First-principles data

PET-OMat-S (machine-learned potential) predicts that CaCu4Zn2 (space group I4/mmm) (remark: without LO-TO splitting) has a top zone-centre optical mode of 254 cm⁻¹. HSE06 gives ZnAlGaSiAs4 (space group I-4, #82) a V/N of 22.3 Å^3/atom. PBEsol predicts that Rh substituting for Nb in fergusonite YNbO4 (space group C2/c) (1 in 4) has a net spin magnetisation per cell of 2 μB and a maximum site-projected spin moment of 0.860 μB. r2SCAN predicts that a (100)-oriented film of CaZn2Al2 (approximately 8 Å thick, with Ge on the outermost Al sites) has an E_vac − E_F of 3.91 eV.